[LAK] tetragonal Mg₁₂RhIn₃ (P4/mmm), Tl_In (site 2 of 2), site fraction 1/6 (remark: doubtful: it includes the strain energy of another functional's geometry): substitution energy = 0.58 eV
[mBEEF] kesterite-type Cu₂ZnGeTe₄, Br_Te, site fraction 1/16 (remark: doubtful: it includes the strain energy of another functional's geometry): substitution energy = 0.23 eV
[LDA] tetragonal UCoGa₅ (P4/mmm), Ir_Co, site fraction 1/4: substitution energy = -0.53 eV
[r2SCAN] LaTaGe (P4/nmm), Si substituting for Ge, 1 in 8: substitution energy = 0.05 eV
[r2SCAN] Zr4MoIr3 (I4/mmm), Ru substituting for Ir (site 2 of 2), 1 in 12: substitution energy = 0.44 eV
[PET-MAD-S 1.6 (machine-learned potential)] tetragonal Nb₄O₅ (P4₂/nmc), Hf_Nb, site fraction 1/16: substitution energy = -1.52 eV
[r2SCAN+rVV10] tetragonal Ru₂CoCu₂Al₅ (P4mm), Fe_Co, site fraction 1/4 (remark: doubtful): substitution energy = 0.65 eV
[optB88-vdW] trigonal NbWSe₃Te (P3m1), Br_Te (site 2 of 2), site fraction 1/6 (remark: doubtful: it includes the strain energy of another functional's geometry): substitution energy = -0.21 eV
[HSE06] orthorhombic Sr₄GaSi₃ (Pmm2), Ge_Si (site 1 of 3), site fraction 1/12 (remark: doubtful: it includes the strain energy of another functional's geometry): substitution energy = -0.33 eV
[PBEsol] tetragonal Ca₃LaPd₄ (P4/mmm), Y_Ca (next to 6 Ca and 8 Pd), site fraction 1/12: substitution energy = -0.66 eV
[vdW-DF3-opt2] TaO (Pm-3m), Sb substituting for Ta, 1 in 12 (remark: doubtful: it includes the strain energy of another functional's geometry): substitution energy = 3.96 eV
[rev-vdW-DF2] orthorhombic Mn₂FeSn₃ (Cmmm), Cd_Sn (site 1 of 2), site fraction 1/18 (remark: doubtful: it includes the strain energy of another functional's geometry): substitution energy = 1.13 eV
[LDA] trigonal B₃P₂Sb (P3m1), Si_P (site 4 of 4), site fraction 1/16 (remark: doubtful: it includes the strain energy of another functional's geometry): substitution energy = 0.83 eV
[vdW-DF3-opt2] trigonal TaSi₂ (P3₂12), Pb_Ta, site fraction 1/9 (remark: doubtful: it includes the strain energy of another functional's geometry): substitution energy = 5.99 eV
[rev-vdW-DF2] tetragonal Au₂ZnAt₄ (P-42m), Hg_Zn, site fraction 1/4 (remark: doubtful: it includes the strain energy of another functional's geometry): substitution energy = 0.65 eV
[PET-OMat-S (machine-learned potential)] rhombohedral Al₄Zr₂C₅ (R-3m), Au_Al (site 1 of 2), site fraction 1/12: substitution energy = 4.78 eV
[r2SCAN] monoclinic Au₄Cu₃Zn (C2/m), Cd_Cu (next to 8 Au and 4 Zn), site fraction 1/12: substitution energy = 0.02 eV
[HSE06] rhombohedral Zr₆NO (R-3), As_N, site fraction 1/4: substitution energy = 2.76 eV
[HSE06] trigonal Ge₂As₂Te₅ (P-3m1), Sn_Ge, site fraction 1/8 (remark: doubtful: it includes the strain energy of another functional's geometry): substitution energy = -0.31 eV
[r2SCAN] tetragonal V₂Pt₃ (I4/mmm), Ni_Pt (next to 8 Pt and 4 V), site fraction 1/15: substitution energy = 0.64 eV
[r2SCAN] MgScZr2C (P4/mmm), Mn substituting for Mg, 1 in 8: substitution energy = 0.26 eV
[MACE-MPA-0 (machine-learned potential)] orthorhombic CaGeO₃ perovskite, P_O (4-fold site), site fraction 1/24: substitution energy = 7.28 eV
[r2SCAN+D3(BJ)] trigonal MgHg₃Zn₂Te₆ (P3m1), Al_Hg (site 1 of 3), site fraction 1/9 (remark: doubtful): substitution energy = -0.09 eV
[PBEsol] orthorhombic RuPdGaAl (Pmmm), Hg_Ga, site fraction 1/8: substitution energy = 1.66 eV